DFT results

r2SCAN+rVV10 gives a Si atom (in ClSi; bonded to Cl, and to 4 Ta of the surface) of reacted SiCl4 (split into ClSi (on Ta) and 3 × Cl (on Ta)) on bare Ta(110) (coverage 0.81 per nm²) (remark: other products may be lower) a bond length Si-Cl of 2.07 Å, a shortest bond length Si-Ta (to the surface) of 2.47 Å, a longest bond length Si-Ta (to the surface) of 2.86 Å and a height above the adsorbate-free surface's top heavy atom of 1.8 Å.